* In$_5$GaSe$_3$Te$_2$S, sheet: PET-OMat-S (machine-learned potential) mean in-plane Young's modulus of the sheet 45.38 N/m
* aluminum(III) oxide (No. 160), (11$\bar{2}$0) facet, thickness t = 10.6 Å: r2SCAN mean distance to the nearest neighbour 1.802 Å, distance between the film's outermost nuclei 10.14 Å, shortest distance between two atoms 1.696 Å
* Hf$_3$CN$_2$ (No. 182): PET-OMAD-S (machine-learned potential) volume 12 Å³ per atom
* ordered Ga$_{0.5}$Al$_{0.5}$N (No. 31), (100) facet, thickness t = 7.9 Å: LDA electron affinity 3.9 eV
* orthorhombic OsB2 (Pmmn), (100) surface, 7.2 Å film: MS2 (remark: doubtful: it includes the strain energy of another functional's geometry) surface energy 3.0 J/m²
* In$_3$Al$_6$CN$_8$ (No. 1), middle pair: r2SCAN shortest distance between the two C atoms 3.363 Å
* BiSbTe$_3$ (No. 11), sheet, 1-layer: PBE+D3(BJ) calculated band gap 0.9 eV
* Sc$_3$In$_4$GaBAl$_3$N$_{12}$ (No. 143): HSE06 calculated band gap 2.4 eV
* AlGa3P4 (P-43m): r2SCAN calculated band gap 1.9 eV
* ordered Ge$_{0.5}$Si$_{0.5}$O$_2$ (No. 5), (001) facet, thickness t = 6.3 Å: PBEsol ionization potential 8.1 eV
* Ga$_2$CO (No. 156), (11$\bar{2}$0) facet, thickness t = 9.9 Å: PBEsol surface energy 1.2 J/m²
* vanadium(IV) oxide, (100) film, ~11 Å thick, outermost O replaced by Se: PBEsol density of states within about 0.2 eV of the Fermi level 0.466 states/eV per atom, spin polarisation near the Fermi level 82.07 %, largest spin moment on one atom 0.945 μB
* PdAuSn$_2$ (No. 164), (11$\bar{2}$0) facet, thickness t = 4.2 Å: PBEsol (remark: doubtful: it includes the strain energy of another functional's geometry) surface energy 0.8 J/m²
* ZrTiSi2 (Pmn21), (010) surface, 6.8 Å film: r2SCAN work function 2.6 eV
* Rb$_2$HfI$_2$Cl$_4$ (No. 139): PBE formation energy -1.8 eV per atom
* rutile-type iridium(IV) oxide, Al dopant on an Ir site, 1/8 substitution: PBE lattice constant a 4.527 Å, lattice constant c 3.148 Å, mean distance from the doped site to its 6 nearest neighbours 1.933 Å, change in volume per atom -1.913 %
* SrZrAg$_2$Ga$_2$ (No. 44), (100) facet, thickness t = 8.6 Å: LDA density of states within about 0.2 eV of the Fermi level 0.775 states/eV per atom
* RbAuIBr$_2$ (No. 2): PW91 calculated band gap 0.2 eV
* GaInAlN3 (C2/m): MACE-MPA-0 (machine-learned potential) formation energy -0.3 eV per atom
* ordered RuGe$_{0.5}$Si$_{0.5}$ (No. 4): PET-MAD-S 1.6 (machine-learned potential) volume 14 Å³ per atom
* A15 Nb3Sn (Pm-3n), neutral Sn vacancy, 32-atom cell, Sn-rich: PBEsol formation energy 4.7 eV
* HfTiGe$_2$Si$_2$ (No. 5), (100) facet, thickness t = 8.7 Å: PBE (remark: doubtful: it includes the strain energy of another functional's geometry) surface energy 1.5 J/m²
* WTaTe$_4$ (No. 187), neutral Te vacancy defect (next to 3 W), 24-site supercell: rev-vdW-DF2 (remark: doubtful) density of states within about 0.4 eV of the Fermi level 0.528 states/eV per atom
* SnGe$_2$SeTe$_2$ (No. 156): LDA formation energy -0.2 eV per atom
* CoFe (No. 65), (100) facet, thickness t = 4.2 Å: WC (remark: doubtful: it includes the strain energy of another functional's geometry) surface energy 3.7 J/m²
* YCI, neutral C vacancy in a sheet, 24-atom cell, from the pure elements: PBEsol formation energy 0.4 eV
* GeSi3O8 (Immm), (010) surface, 9.1 Å film: rigid-ion Morse (force field) surface energy 2.0 J/m²
* Mg$_3$Au (No. 194), (0001) facet, thickness t = 4.3 Å: EAM (force field) surface energy 0.4 J/m²
* titanium(IV) oxide (No. 152), P dopant on an O site, 1/18 substitution: PBE lattice constant a 5.798 Å, lattice constant c 6.388 Å, mean distance from the doped site to its 2 nearest neighbours 2.422 Å, change in volume per atom 2.032 %
* SnSi$_3$C$_2$Ge$_2$ (No. 25), Sb dopant on a Ge site (2-fold site), +3% biaxial strain in the (001) plane (indexed on the ordered cell), 1 in 8: r2SCAN (remark: doubtful: it includes the strain energy of another functional's geometry) substitution energy 0.0 eV
* B$_2$AsSb (No. 160), neutral B vacancy defect (next to 3 As and 1 Sb), 28-atom supercell, referenced to the pure elements: r2SCAN (remark: doubtful: it includes the strain energy of another functional's geometry) formation energy 1.7 eV
* CsOs$_2$O$_6$ (No. 141), H dopant on an O site, 1/24 substitution: r2SCAN lattice constant a 7.167 Å, lattice constant c 10.14 Å, mean distance from the doped site to its 2 nearest neighbours 1.881 Å, change in volume per atom -0.383 %